First-principles data

[r²SCAN+U] V4O3F9 (P1): electron DOS effective mass = 13 m₀, effective conduction band density of states (300 K) = 1.2e+21 cm^-3, energy separation to the next conduction band of the same spin = 0.01 eV, spin splitting between the conduction band edges = 0.75 eV, effective hole mass = 4.9 m₀, valence-band density-of-states effective mass = 7.9 m₀
[r²SCAN+rVV10] C18H34B2FeN2 (P-1): electron DOS effective mass = 4.1 m₀, effective conduction band density of states (300 K) = 2.1e+20 cm^-3, CB1–CB2 separation = 0.00 eV, valence-band density-of-states effective mass = 22 m₀, effective valence band density of states (300 K) = 2.5e+21 cm^-3, E(VB) − E(VB−1) = 0.04 eV
[r²SCAN+U] BaCoTeO5 (C2/c): electron DOS effective mass = 0.49 m₀, effective conduction band density of states (300 K) = 8.6e+18 cm^-3, energy separation to the next conduction band of the same spin = 1.09 eV, effective hole mass = 13 m₀, valence-band density-of-states effective mass = 11 m₀, effective valence band density of states (300 K) = 8.8e+20 cm^-3
[r²SCAN+rVV10] C22H25NO5S (P1): electron DOS effective mass = 12 m₀, effective conduction band density of states (300 K) = 1e+21 cm^-3, CB1–CB2 separation = 0.43 eV, effective hole mass = 14 m₀, valence-band density-of-states effective mass = 9.2 m₀, effective valence band density of states (300 K) = 7e+20 cm^-3
[r²SCAN+rVV10] Rb2NaUSe4 (P2/m): electron DOS effective mass = 11 m₀, effective conduction band density of states (300 K) = 9.7e+20 cm^-3, energy separation to the next conduction band of the same spin = 0.00 eV, effective hole mass = 2.1 m₀, valence-band density-of-states effective mass = 3.0 m₀, effective valence band density of states (300 K) = 1.3e+20 cm^-3
[r2SCAN meta-GGA] hexagonal InGaO3 (P63/mmc): electron DOS effective mass = 0.23 m₀, effective conduction band density of states (300 K) = 2.7e+18 cm^-3, CB1–CB2 separation = 1.92 eV, effective hole mass = 2.6 m₀, valence-band density-of-states effective mass = 7.8 m₀, effective valence band density of states (300 K) = 5.4e+20 cm^-3
[r2SCAN meta-GGA] Cs2NiFe(CN)6 (Fm-3m): electron DOS effective mass = 8.8 m₀, effective conduction band density of states (300 K) = 6.6e+20 cm^-3, energy separation to the next conduction band of the same spin = 0.00 eV, spin splitting between the conduction band edges = 1.50 eV, effective hole mass = 4.3 m₀, valence-band density-of-states effective mass = 14 m₀
[r2SCAN meta-GGA] Sr2CuRuO6 (Cm): electron DOS effective mass = 9.0 m₀, effective conduction band density of states (300 K) = 6.8e+20 cm^-3, energy separation to the next conduction band of the same spin = 0.10 eV, effective hole mass = 2.7 m₀, valence-band density-of-states effective mass = 7.3 m₀, effective valence band density of states (300 K) = 4.9e+20 cm^-3
[r²SCAN+U] nickel nitrate (Ni(NO3)2) (R-3): electron DOS effective mass = 14 m₀, effective conduction band density of states (300 K) = 1.3e+21 cm^-3, energy separation to the next conduction band of the same spin = 0.00 eV, spin splitting between the conduction band edges = 0.06 eV, effective hole mass = 4.0 m₀, valence-band density-of-states effective mass = 2.5 m₀
[r2SCAN meta-GGA] SbP5O14 (Pnma): electron DOS effective mass = 3.4 m₀, effective conduction band density of states (300 K) = 1.6e+20 cm^-3, CB1–CB2 separation = 0.00 eV, effective hole mass = 7.4 m₀, valence-band density-of-states effective mass = 12 m₀, effective valence band density of states (300 K) = 1.1e+21 cm^-3
[r²SCAN+U] TaWO4 (Cmmm): electron DOS effective mass = 2.5 m₀, effective conduction band density of states (300 K) = 1e+20 cm^-3, energy separation to the next conduction band of the same spin = 1.06 eV, effective hole mass = 1.8 m₀, valence-band density-of-states effective mass = 3.2 m₀, effective valence band density of states (300 K) = 1.4e+20 cm^-3
[r²SCAN+U] SrCr10O15 (Cmce): electron DOS effective mass = 5.7 m₀, effective conduction band density of states (300 K) = 3.4e+20 cm^-3, energy separation to the next conduction band of the same spin = 0.00 eV, effective hole mass = 16 m₀, valence-band density-of-states effective mass = 8.6 m₀, effective valence band density of states (300 K) = 6.4e+20 cm^-3
[r²SCAN+rVV10] CsLi2As (Pmmn): electron DOS effective mass = 0.28 m₀, effective conduction band density of states (300 K) = 3.7e+18 cm^-3, CB1–CB2 separation = 0.44 eV, effective hole mass = 0.60 m₀, valence-band density-of-states effective mass = 1.6 m₀, effective valence band density of states (300 K) = 4.9e+19 cm^-3
[r2SCAN meta-GGA] LiGaW2O8 (P2/c): electron DOS effective mass = 5.6 m₀, effective conduction band density of states (300 K) = 3.4e+20 cm^-3, CB1–CB2 separation = 0.11 eV, effective hole mass = 5.2 m₀, valence-band density-of-states effective mass = 11 m₀, effective valence band density of states (300 K) = 8.9e+20 cm^-3
[r2SCAN meta-GGA] Rb4PtSi2O7 (P-1): electron DOS effective mass = 5.1 m₀, effective conduction band density of states (300 K) = 2.9e+20 cm^-3, CB1–CB2 separation = 0.25 eV, effective hole mass = 12 m₀, valence-band density-of-states effective mass = 13 m₀, effective valence band density of states (300 K) = 1.2e+21 cm^-3
[r2SCAN meta-GGA] K3Co2H9 (P6_3/mmc): electron DOS effective mass = 3.7 m₀, effective conduction band density of states (300 K) = 1.8e+20 cm^-3, CB1–CB2 separation = 0.18 eV, valence-band density-of-states effective mass = 50 m₀, effective valence band density of states (300 K) = 8.8e+21 cm^-3, E(VB) − E(VB−1) = 0.00 eV